1. reaction Mo((CH3)3CN)2(N(CH3)2)2* → Mo((CH3)3CN)2(N(CH3)2)* + N(CH3)2* on Mo(321) precovered with 3.0 N(CH3)2 per nm², surface cell area 1.67 nm²: rev-vdW-DF2 Mo-N distance in the transition state (breaking bond) 2.56 Å, magnitude of the transition state's imaginary frequency (rigid slab) 116 cm-1, net Bader charge on the adsorbate in the transition state -1.28 e, zero-point correction to the forward barrier 0.00 eV